Computed values

Calculations on the band of the Si-O stretch of OH bonded to Si (mixed with the bend of OH bonded to Si; the highest in wavenumber of 3 such; one mode per cell) at the reacting site after the step O-SiHCl2* + H2O → O-SiHCl(OH)* + HCl (earlier: SiHCl3 binds at O-H and loses Cl as HCl) on a-SiO2 with 4.1 surface OH sites per nm² (supercell cross-section 1.5 nm²) with r2SCAN+rVV10 (remark: one small patch, and a learned potential made the glass; the product may have lower forms) yield a mean length of the stretching bonds of 1.611 Å, a Cartesian force constant between the bond's two atoms (along the bond) of 29.1 eV/Å² and a share of the named motion in the band of 57 %.